HCl* on Si-terminated TaSi2(10-12) by rev-vdW-DF2 → zero-point energy change on adsorption 0.02 eV, net Bader charge on the adsorbate -0.08 e, work function change on adsorption (one adsorbate per 1.53 nm²) 0.23 eV, highest harmonic wavenumber of the adsorbate 2523 cm-1
CNH2 adsorbed on Ni(111) by rev-vdW-DF2 → net Bader charge on the adsorbate -0.18 e, work function change on adsorption (one adsorbate per 0.85 nm²) -1.05 eV, highest harmonic wavenumber of the adsorbate 3525 cm-1
gaseous Cu(OiPr), name: isopropoxocopper by ωB97M-V//ωB97X-D3(BJ) → Cu 4s share of the extra electron's orbital in the relaxed anion 70 %, O 2p share of the extra electron's orbital in the relaxed anion 8 %, Cu 3d share of the extra electron's orbital in the relaxed anion 4 %, share of the extra electron's orbital in the relaxed anion that lies outside the free atoms' occupied shells 15 %, root-mean-square radius of the extra electron's orbital in the relaxed anion 2.2 Å
gaseous ZnEt(OtBu)⁺, doublet, cation of: (tert-butoxo)(ethyl)zinc by ωB97X-D3(BJ) → zero-point energy 5.157 eV
180° DW on (10-10) in wurtzite-type CuBr, zigzag IDB*, -3% biaxial strain in the c-plane by r2SCAN+rVV10 (remark: not checked against measurements) → change in polarization across the wall 69.3 μC/cm²
ordered Ge0.25Si0.75 (P-4m2), substitutional tantalum on the germanium site (Ta_Ge), alloy with an ordered atomic arrangement by r2SCAN with HSE06 band edges (remark: this method missed its lab check on levels) → zero phonon line (hole capture at charge -1) 0.65 eV, relaxation energy (hole capture at charge -1) 0.04 eV, emission width at 300 K (hole capture at charge -1) 0.11 eV
O atom loss from gaseous HfOCl to form HfCl by ωB97M-V//ωB97X-D3(BJ) (remark: not checked against measurements) → bond dissociation energy at 0 K 7.30 eV
polar orthorhombic (Pca21) ZrO2 with Mg on 3.12% of the cation sites and compensating vacancies on 1.56% of the O sites, (001) film at -3% biaxial strain, one quasi-random Zr31MgO63 cell, uniform polarization reversal with the polar and spacer layers swapping roles by DFT-LDA (remark: not checked against measurements) → switching barrier 45.1 meV per formula unit, energy of the reversed state relative to the start, with the dopants left in place 29.8 meV per formula unit, spontaneous polarization (half the charge switched along c) 59.3 μC/cm²